First-principles data

- a Si vacancy near the interface of SiO2 on relaxed Si0.5Ge0.5(001), 8.9 Å into the Si0.5Ge0.5 from interface 2, at a site bonded to 2 Ge + 2 Si: TASK (remark: one site in one model; shallow levels aren't counted) thermodynamically stable charge state for EF at the Si0.5Ge0.5 valence band maximum 0.00 e, q(EF = E_CBM), Si0.5Ge0.5 -2 e